First-principles data

| formula | case | functional | remark | result |
|---|---|---|---|---|
| a free-standing (100) film of 5 cation layers cut from cubic (Fm-3m) ZrO2 | bare, held to its symmetry | r²SCAN+rVV10 | not checked against measurements; keeps its phase only while its symmetry is held | ECoN in cation layer 1 from the surface (mean of both sides) 5.1; ECoN in cation layer 2 from the surface (mean of both sides) 7.2; ECoN in cation layer 3 from the surface (mean of both sides) 7.8 |
| a free-standing (101) film of 7 cation layers cut from non-polar orthorhombic (Pbcn) HfO2 | indexed on a 4.9 × 5.7 × 5.2 Å cell, bare | r²SCAN+rVV10 | not checked against measurements | ECoN in cation layer 1 (numbered from the side with the higher vacuum level) 4.9; ECoN in cation layer 2 (numbered from the side with the higher vacuum level) 5.4; ECoN in cation layer 3 (numbered from the side with the higher vacuum level) 5.8; ECoN in cation layer 4 (numbered from the side with the higher vacuum level) 5.9; ECoN in cation layer 5 (numbered from the side with the higher vacuum level) 5.8; ECoN in cation layer 6 (numbered from the side with the higher vacuum level) 5.5 |
| free-standing Hf$_{0.5}$Zr$_{0.5}$O$_2$ slab (parent phase: tetragonal P42/nmc, orientation: (001), cation layers: 6) | indexing basis (a, b, c) = (3.6, 3.6, 5.2) Å, interleaved Hf and Zr planes, ε$_∥$ = -3% (biaxial), both faces bare | r²SCAN+rVV10 | not checked against measurements | ECoN in cation layer 1 from the surface (mean of both sides) 4.7; ECoN in cation layer 2 from the surface (mean of both sides) 5.9; ECoN in cation layer 3 from the surface (mean of both sides) 6.3 |